Calculations on Pd2AuIn (space group P4/mmm) with MACE-MPA-0 (machine-learned potential) yield a bulk modulus of 133 GPa.
With MACE-MPA-0 (machine-learned potential), we obtain for CrFe₂Te₄ (space group No. 12) a bulk modulus of 42 GPa.
With r²SCAN, we obtain for U₂Mn (space group No. 191) (remark: doubtful) a bulk modulus of 124 GPa.
Calculations on Sc2SiO5 (space group Pnma) with rigid-ion Morse (force field) yield a bulk modulus of 152 GPa.
Calculations on RbTlSc₂Se₄ (space group No. 187) (using the RbTlSc₂S₄ cell parameters) with GAM yield a bulk modulus of 65 GPa.
Calculations on InGa₄Al₂N₇ (space group No. 160) with SevenNet-0 (machine-learned potential) yield a bulk modulus of 178 GPa.
With HSE06, we obtain for Au₃Mg (space group No. 139) a bulk modulus of 120 GPa.
With HISS, we obtain for CaPb₂S₃ (space group No. 164) a bulk modulus of 61 GPa.
Calculations on V₂GaGe (space group No. 194) with GGA-PBEsol yield a bulk modulus of 132 GPa.
With r²SCAN, we obtain for cadmium metatantalate (space group No. 136) a bulk modulus of 205 GPa.
With GGA-PBEsol, we obtain for lithium metaplumbate (space group No. 36) a bulk modulus of 57 GPa.
With PET-OMAD-S (machine-learned potential), we obtain for palladium(II) chloride (space group No. 205) (remark: doubtful: the cell is unstable against strain in DFT) a bulk modulus of 88 GPa.
Calculations on V₅Pt₃ (space group No. 115) with PET-MAD-S 1.6 (machine-learned potential) yield a bulk modulus of 223 GPa.
With PET-OMat-S (machine-learned potential), we obtain for Ni₃AgCu₄ (space group No. 10) a bulk modulus of 156 GPa.
Calculations on Pd6HfGe4 (space group P-6m2) with PET-OMat-S (machine-learned potential) yield a bulk modulus of 147 GPa.
Calculations on BaSrRhH₅ (space group No. 44) with GGA-PBEsol yield a bulk modulus of 41 GPa.
Calculations on NiAu₄ (space group No. 139) with EAM (force field) yield a bulk modulus of 159 GPa.
With PET-OMat-S (machine-learned potential), we obtain for Zr₂Ti₂B₃ (space group No. 12) a bulk modulus of 118 GPa.
Calculations on PtPdAuGa (space group P4mm) with PET-OMAD-S (machine-learned potential) yield a bulk modulus of 180 GPa.
Calculations on Hf₃RuCo₂ (space group No. 164) with PET-OMat-S (machine-learned potential) yield a bulk modulus of 161 GPa.
Calculations on Nb₅Ni₂ (space group No. 139) (using the Nb₅Pd₂ cell parameters) with GGA-PBEsol yield a bulk modulus of 144 GPa.
Calculations on MgPt₂ (space group No. 227) (using the MgNi₂ cell parameters) with MACE-MPA-0 (machine-learned potential) yield a bulk modulus of 583 GPa.
Calculations on WRu2Pt (space group Amm2) with PET-MAD-S 1.6 (machine-learned potential) yield a bulk modulus of 281 GPa.
Calculations on Sr₄Al₅Ga (space group No. 38) with GGA-PBEsol yield a bulk modulus of 37 GPa.
With PET-OMAD-S (machine-learned potential), we obtain for Sb₄SSe₅ (space group No. 12) a bulk modulus of 32 GPa.
Calculations on Co₃PdMn₂ (space group No. 38) with PET-OMat-S (machine-learned potential) yield a bulk modulus of 201 GPa.
Calculations on CoCu (space group No. 5) with EAM (force field) yield a bulk modulus of 142 GPa.
Calculations on C₁₄H₈S₂ (space group No. 14) with rVV10 yield a bulk modulus of 14 GPa.
Calculations on BeSe (space group P-3m1) with LDA yield a bulk modulus of 37 GPa. In the lab, BeSe (zincblende, F-43m) shows a bulk modulus of 92 GPa.
Calculations on Cu₂TiN₂ (space group No. 164) with HSE06 yield a bulk modulus of 175 GPa.
Calculations on HfVS₃Se (space group No. 6) with r²SCAN+rVV10 yield a bulk modulus of 37 GPa.
Calculations on HfPt₈ (space group No. 139) with GFN1-xTB (tight binding) yield a bulk modulus of 152 GPa.